At the HISS level, interstitial H near the interface of SiO2 on 4H-SiC(1-100) (1.8 Å into the amorphous SiO2 from interface 1, bonded to 1 O at charge +1, bonded to 1 O at charge -1) (remark: one site in one model; the H stays a proton, with its electrons on the stack's own atoms; the same calculation in HSE06 missed its lab check) shows a +1/0 trap level above the valence band edge of 4H-SiC of 1.84 eV and a 0/-1 trap level above the valence band edge of 4H-SiC of 2.07 eV.